When O incorporated on the F sublattice (OF) in Li₂F (space group P-3m1, trigonal) (site fraction 1/9) is calculated with PBE, the lattice constant a is 2.900 Å, the lattice constant c is 5.073 Å, the mean distance from the doped site to its 6 nearest neighbours is 1.887 Å and the change in volume per atom is 1.236 %.
We ran PBE on Si incorporated on the Ge sublattice (SiGe) (next to 3 Pd and 6 Ti) in PdTiGe (space group P31m, trigonal) (site fraction 1/9) and found that its lattice constant a is 6.627 Å, its lattice constant c is 3.737 Å, its mean distance from the doped site to its 9 nearest neighbours is 2.619 Å and its change in volume per atom is -0.515 %.
We ran PBE+D3(BJ) on Mo₂W₂SSe₇ (space group P3m1, trigonal) and found that its lattice constant a is 3.262 Å and its lattice constant c is 25.36 Å.
When ZnMgO₂ (space group I2₁2₁2₁, orthorhombic) (at a (100) biaxial strain of -1%) is calculated with PBEsol, the lattice constant a is 4.497 Å, the lattice constant b is 4.610 Å and the lattice constant c is 9.100 Å.